{"compound": "a-Ga2O3", "system": "Ga atom (bonded to 4 O; to 5 O without the defect; 2.78 Å from the defect) at interstitial H (charge -1; as a hydroxyl; nearest metals Ga at 2.4 Å, Ga at 2.6 Å, Ga at 2.6 Å, Ga at 2.7 Å and Ga at 2.8 Å)", "method": "HSE06 on r²SCAN geometries", "remark": "such values missed their lab check; a learned potential made the glass; metals trap two of the electrons; includes a lasting rearrangement of the glass", "NQCC C_Q for Ga-71 [MHz]": 8.2}
{"compound": "Mo", "space_group": "Im-3m", "system": "ordered substitutional alloy with Pd occupying 1/16 of the Mo sites, Mo15Pd (Pm-3m), neutral cell, [100] uniaxial tension with lateral and shear stresses relaxed", "method": "RPBE", "true tensile stress at 1% strain [GPa]": 2.85, "true tensile stress at 2.5% strain [GPa]": 6.79, "true tensile stress at 5% strain [GPa]": 12.4, "true tensile stress at 7.5% strain [GPa]": 16.8, "true tensile stress at 10% strain [GPa]": 19.5, "true tensile stress at 11.2% strain [GPa]": 19.9}
{"compound": "dissociation of adsorbed AlH(CH3)2 into adsorbed AlH(CH3) and CH3 on mixed Al/Co-terminated CoAl(110) precovered with 14.3 aluminum atoms per nm²", "system": "simulation cell of 0.91 nm² in the surface plane", "method": "r²SCAN+rVV10//rev-vdW-DF2", "remark": "the same calculation in rev-vdW-DF2 missed its lab check on clean surfaces' barriers; it may split as it lands; the slab's lower magnetic state isn't used", "activation energy from the adsorbed reactant [eV]": 0.15}
{"compound": "wurtzite GaN", "space_group": "P63mc", "system": "Mn on Ga's site next to S on N's site, charge +1, Cs symmetry, local vibrational mode: the highest of 3, in a phonon gap", "method": "PBEsol at r²SCAN's lattice", "remark": "its lab check passed, but had no case like this", "vibrational frequency in the harmonic approximation [1/cm]": 392}
{"compound": "H/4H-SiC(0001) at a coverage of one H on every surface Si site", "system": "etch step (*C)3Si• + SF4(g) → (*C)3SiF + SF3(g) (the dangling bond taking F from SF4), periodic slab with a lateral area of 0.98 nm²", "method": "HSE06-D3(BJ)//r²SCAN+rVV10", "remark": "this method missed its lab check on barriers; on the hexagonally stacked one of this polytype's two terraces; semilocal DFT tends to lower or remove radicals' barriers", "activation energy E_a with respect to the adsorbed reactant state [eV]": 0.64, "transition state energy E_TS referenced to the free reactants [eV]": 0.29, "reverse barrier from the adsorbed products [eV]": 3.06, "overall E_a (max. rise from any state to a later one, incl. desorption) [eV]": 0.64}
{"compound": "monoclinic HfO2", "space_group": "P21/c", "system": "Nb atom occupying a Hf lattice site neighboring a F interstitial defect, charge +1, spin 1/2, about C1 symmetry, nucleus: Hf with 7 O at 2.04 to 2.24 Å, 4.23 Å from the atom with the most spin", "method": "r²SCAN on HSE06 geometries", "remark": "the isotropic part lacks core polarization", "isotropic hyperfine coupling constant of ¹⁷⁷Hf [MHz]": 10.9, "¹⁷⁷Hf anisotropic hyperfine parameter b (A∥ = a + 2b) [MHz]": 2.56}
{"compound": "inward diffusion of H at the Al-terminated γ-TiAl(110) surface", "system": "indices of the four-atom cell, the most weakly bound atom of an adsorbed layer of 10.2 H atoms/nm² (7 per cell), with the others left on the surface, from its most stable site up to 2.15 Å deep to that 2.15 to 5 Å deep", "method": "r²SCAN+rVV10 on rescaled rev-vdW-DF2 geometries", "remark": "not checked against measurements; the slab may have a lower magnetic state", "overall ΔE‡ (no ZPE correction) [eV]": 0.49}
{"compound": "MoC", "space_group": "P-6m2", "system": "solute V atoms, chemical potentials bounded by the elemental phases or spontaneous vacancy formation, competing compounds not considered", "method": "RPBE on r²SCAN geometries", "remark": "the same calculation in r2SCAN missed its lab check", "equilibrium E_a for Mo-vacancy-assisted diffusion from the ground-state site, Mo-rich [eV]": 8.27, "equilibrium activation energy Q for diffusion via Mo vacancies in the C-rich limit, measured from its lowest-energy site [eV]": 7.90}
{"compound": "Si_Al near the a-Al2O3/a-InGa3Zn2O8 interface", "system": "layer: amorphous InGa3Zn2O8, distance from interface 1: 0.3 Å, bonded atoms: 5 O", "method": "HSE06", "remark": "one site in one model; shallow levels aren't counted", "lowest-formation-energy charge state across the whole amorphous InGa3Zn2O8 band gap [e]": 1}
{"compound": "sinoite (Si2N2O)", "system": "B atom occupying a Si lattice site neighboring a P atom occupying a Si lattice site, charge state +1, total spin 1/2, approximate point group C1", "method": "DD-PBE0 on HSE06 geometries", "remark": "not fully relaxed", "summed spin population Σρ(B) [electrons]": -0.01, "summed spin population Σρ(N) [electrons]": 0.93, "summed spin population Σρ(O) [electrons]": 0.08, "summed spin population Σρ(P) [electrons]": 0.00, "summed spin population Σρ(Si) [electrons]": 0.00}
{"compound": "aqueous conversion of [Pt(CH2N5)(OH)(H2O)2] (square planar, singlet, ligand bound by 1 ring N) to [Pt(CH3N5)(OH)2(H2O)] (square planar, singlet, ligand bound by 1 ring N, protonated at ring N)", "system": "balanced by liquid water; ligand, in any protonation state: 5-aminotetrazolate", "method": "PBE0-D3(BJ)/SMD//B3LYP-D4 with no outer waters", "remark": "not checked against measurements", "ΔG°(25 °C) [kJ/mol]": 5.0}
{"compound": "a-InGaZnO4 (6.9 OH/nm²)", "system": "band of the O-H stretch of hydrogen-bonded OH bonded to Ga and In (the higher in wavenumber of 2 such; one mode per cell) at the reacting site after the step O-H* + O-WF5* → (O)2WF4* + HF (earlier: WF6 binds at O-H and loses F as HF), lateral cell size 1.2 nm²", "method": "r²SCAN+rVV10", "remark": "not checked against measurements; one small patch, and a learned potential made the glass; the product may have lower forms", "out-of-plane IR intensity per cell [km/mol]": 47}
{"compound": "TS for gas-phase protolytic ligand exchange between Co(CH2CHCH2)(CO)3 and HN(CH3)2 forming Co(N(CH3)2)(CO)3 with release of CH3CHCH2", "system": "singlet pathway", "method": "ωB97X-D3(BJ)", "magnitude of the imaginary vibrational frequency [1/cm]": 1376, "total Hirshfeld charge of the reactant 1 fragment [e]": -0.05}
{"compound": "gas-phase reaction Sr(C5Me5)2 → Sr(C5Me5) + C5Me5", "method": "a collision-limit estimate on ωB97M-V//PBE0-D3(BJ)", "remark": "not checked against measurements", "log10 k_∞ (s⁻¹), upper bound, 200 °C": -17.9, "log10 k_∞ (s⁻¹), upper bound, 300 °C": -11.4, "log10 k_∞ (s⁻¹), upper bound, 400 °C": -6.8}
{"compound": "amorphous Ga-Zn oxide (Ga:Zn = 1:5)", "system": "Zn atom (bonded to 4 O; 3.89 Å from the defect) at an O vacancy holding two H (charge 0; as two H on metals; the missing O was bonded to 2 Ga and 1 Zn; nearest metals Ga at 1.8 Å, Zn at 2.0 Å, Ga at 2.8 Å, Zn at 3.2 Å and Zn at 3.3 Å)", "method": "HSE06 on r²SCAN geometries", "remark": "such values missed their lab check; a learned potential made the glass; includes a lasting rearrangement of the glass", "C_Q(⁶⁷Zn) [MHz]": 23.8}
{"compound": "reaction 2 Ni(dmap)2(g) + SiH3CH3(g) → Ni2Si(s) + 2 Hdmap(g) + 2 CH3N(CH3)CH2C(CH3)O(g) + 3/2 H2(g) + CH3(g)", "system": "Hdmap: 1-dimethylamino-2-propanol, dmap: 1-dimethylamino-2-propoxide", "method": "CCSD(T) with measured sublimation enthalpies and rev-vdW-DF2's formation energy of the solid", "ΔH_rxn(298 K) [eV]": 1.54}